[r2SCAN] amorphous InGaZnO4, O atom (bonded to 1 In, 1 Ga and 1 Zn; 3.98 Å from the defect) at interstitial H (charge +1; as a hydroxyl; nearest metals Ga at 2.5 Å, Zn at 2.5 Å, Zn at 2.5 Å, Zn at 2.6 Å and Ga at 3.0 Å) (remark: such values missed their lab check; a learned potential made the glass): ¹⁷O QCC (C_Q) = 3.89 MHz, EFG asymmetry parameter η = 0.47